DFT results

According to r2SCAN, Sr$_{5}$LaAlHf$_{3}$Ge$_{2}$O$_{18}$ (space group P3, #143) has a calculated density of 7.09 g/cm³, an energy above the convex hull of competing phases of 20 meV/atom and a crystal binding energy relative to isolated atoms of 6.40 eV atom⁻¹.

At the r2SCAN level, niobium monoxide (space group Pm$\bar{3}$m, #221) shows a calculated density of 7.23 g/cm³, an energy above the convex hull of competing phases of -52 meV/atom, a crystal binding energy relative to isolated atoms of 6.83 eV atom⁻¹ and a total DOS at the Fermi energy of 0.35 per eV per atom. As measured, it has a density of 7.27 g/cm³ (NaCl-related) and a cohesive energy of 7.3 eV per atom (heat of atomization of crystalline solid).

According to PBEsol, Ir$_{3}$AlSi$_{3}$ (space group P4$_{1}$, #76) has a calculated density of 11.06 g/cm³, an energy above the convex hull of competing phases of 67 meV/atom and a total DOS at the Fermi energy of 0.02 per eV per atom.

At the r2SCAN+rVV10 level, (H$_{3}$O)NH$_{4}$Ge$_{2}$I$_{6}$ (space group R3, #146) shows a calculated density of 3.88 g/cm³, an energy above the convex hull of competing phases of 33 meV/atom and a crystal binding energy relative to isolated atoms of 2.86 eV atom⁻¹.

According to r2SCAN+rVV10, Mg2SnSiAs4 (space group I-4) has a calculated density of 4.07 g/cm³, an energy above the convex hull of competing phases of 3 meV/atom and a crystal binding energy relative to isolated atoms of 3.42 eV atom⁻¹.

At the r2SCAN+rVV10 level, KSn$_{2}$Sb$_{2}$ (space group R$\bar{3}$m, #166) shows a calculated density of 5.21 g/cm³, an energy above the convex hull of competing phases of 23 meV/atom, a crystal binding energy relative to isolated atoms of 2.95 eV atom⁻¹ and a total DOS at the Fermi energy of 0.44 per eV per atom.

According to r2SCAN+rVV10, Na$_{3}$BiSe$_{4}$ (space group I$\bar{4}$3m, #217) has a calculated density of 4.76 g/cm³, an energy above the convex hull of competing phases of 156 meV/atom and a crystal binding energy relative to isolated atoms of 2.86 eV atom⁻¹.

According to r2SCAN, FeSi-type osmium monosilicide has a calculated density of 13.46 g/cm³, an energy above the convex hull of competing phases of -2 meV/atom and a crystal binding energy relative to isolated atoms of 6.73 eV atom⁻¹. Measurements on OsSi (P213) find a density of 13.704 g/cm³ (X-ray).

At the HSE06 level, Sr7CrTa4V4O24 (space group Cmm2) shows a calculated density of 6.58 g/cm³ and an energy above the convex hull of competing phases of 33 meV/atom.

At the r2SCAN level, Ba$_{2}$Sr$_{4}$Cr$_{2}$Ge$_{3}$WO$_{18}$ (space group P$\bar{3}$m1, #164) shows a calculated density of 6.67 g/cm³ and a crystal binding energy relative to isolated atoms of 5.59 eV atom⁻¹.

At the r2SCAN level, Fe$_{5}$GeB$_{2}$ (space group I4/mcm, #140) shows a calculated density of 7.55 g/cm³, an energy above the convex hull of competing phases of 37 meV/atom, a crystal binding energy relative to isolated atoms of 5.11 eV atom⁻¹ and a total DOS at the Fermi energy of 0.47 per eV per atom.

At the r2SCAN level, Ba$_{2}$Sc$_{8}$Co$_{3}$Ir$_{5}$ (space group I4/mmm, #139) shows a calculated density of 7.86 g/cm³, an energy above the convex hull of competing phases of 57 meV/atom, a crystal binding energy relative to isolated atoms of 5.49 eV atom⁻¹ and a total DOS at the Fermi energy of 0.36 per eV per atom.